DFT results

formula, space group, case, theory, remark, result
alpha-quartz SiO2, P3221, "interstitial Fe, net spin 4 μB at charge +2 and 3 μB at charge +1", HSE06, -, configuration-coordinate difference ΔQ between the q = +2 and q = +1 equilibrium geometries 7.04 amu^½ Å; largest atomic displacement between the +2 and +1 charge states 0.76 Å
wurtzite gallium mononitride, -, "N-on-Ga antisite defect, M_tot = 0 μ_B at q = 0, M_tot = 1 μ_B at q = -1, metastable state at q = 0", HISS, -, configuration-coordinate difference ΔQ between the q = 0 and q = -1 equilibrium geometries 2.32 amu^½ Å; largest atomic displacement between the 0 and -1 charge states 0.28 Å
4H-SiC, P63mc, "interstitial Fe, net spin 1 μB at charge -1 and 0 μB at charge -2", r2SCAN, -, configuration-coordinate difference ΔQ between the q = -1 and q = -2 equilibrium geometries 0.71 amu^½ Å; largest atomic displacement between the -1 and -2 charge states 0.06 Å
monoclinic hafnium dioxide, -, "Si substituting for Hf, M_tot = 0 μ_B at q = 0, M_tot = 1 μ_B at q = -1, metastable state at q = 0", r2SCAN, -, configuration-coordinate difference ΔQ between the q = 0 and q = -1 equilibrium geometries 6.29 amu^½ Å; largest atomic displacement between the 0 and -1 charge states 0.68 Å
beta-trisilicon tetranitride, -, "Au substituting for Si, total magnetic moment 2 μB for q = +1 and 1 μB for q = 0", HISS, the spin is unsure, configuration-coordinate difference ΔQ between the q = +1 and q = 0 equilibrium geometries 0.95 amu^½ Å; largest atomic displacement between the +1 and 0 charge states 0.09 Å
diamond cubic Si, Fd-3m, "Sb on Si's site next to interstitial Cl, net spin 1 μB at charge +1 and 0 μB at charge 0, in a metastable form at charge +1", r2SCAN, it has rearranged away from the named sites; one charge is never the lowest (negative U); the pair isn't bound at some charges, configuration-coordinate difference ΔQ between the q = +1 and q = 0 equilibrium geometries 3.43 amu^½ Å; largest atomic displacement between the +1 and 0 charge states 0.37 Å
InGaZnO4, P2/m, "Fe on Ga's site, with its cations ordered, net spin 4 μB at charge +1 and 5 μB at charge 0", r2SCAN, -, configuration-coordinate difference ΔQ between the q = +1 and q = 0 equilibrium geometries 1.80 amu^½ Å; largest atomic displacement between the +1 and 0 charge states 0.17 Å